At the HSE06 level, tetragonal Cs₂TeCl₄Br₂ (I4/mmm, No. 139) shows a formation enthalpy of -1.32 eV/atom.
At the HSE06 level, tetragonal Al₂SrS₄ (I422, No. 97) (remark: doubtful: it includes the strain energy of another functional's geometry) shows a formation enthalpy of -1.61 eV/atom.
According to PET-OMat-S (machine-learned potential), cubic Pt₃Nb (Pm-3m, No. 221) has a formation enthalpy of -0.53 eV/atom.
At the r2SCAN level, GaAlSe2 (P-6m2) (remark: doubtful: it includes the strain energy of another functional's geometry) shows a formation enthalpy of -0.77 eV/atom.
At the PBEsol level, hexagonal InZrHf (P6₃/mmc, No. 194) shows a formation enthalpy of -0.23 eV/atom.
According to SCAN+rVV10, orthorhombic Mo₄W₃Ta (Pmmm, No. 47) has a formation enthalpy of -0.08 eV/atom.
According to HSE06, Cu3Sn (I4/mmm) has a formation enthalpy of -0.02 eV/atom. In experiments on Cu3Sn (phase not stated), the formation enthalpy is -8 kcal/mol, or -0.087 eV/atom (298 K).
At the r2SCAN level, cubic AgRuMo₆ (Pm-3, No. 200) shows a formation enthalpy of 0.26 eV/atom.